DFT results

[PET-OMAD-S+D3(BJ) (machine-learned potential)] ZnCd2MgTe4 in P1, #1, Cd_Zn^×, 32-atom supercell, elemental reference states: E_f = 0.01 eV